Calculated properties

V solute at the (11-21)[1-100] symmetrical tilt grain boundary in hcp Ru (one solute per 0.84 nm² of boundary area) was studied in RPBE (remark: the same calculation in r2SCAN missed its lab check), where its segregation energy at the preferred site with respect to the substitutional position in bulk Ru (negative = exothermic) equals -0.28 eV.